Task: estimate the LAK result for the neutral Rh vacancy (V$_{\mathrm{Rh}}$) in C15 Rh$_{2}$Y (supercell size: 24 atoms, chemical potential limit: Rh-rich) (remark: doubtful: it includes the strain energy of another functional's geometry).
Answer: energy of formation 1.92 eV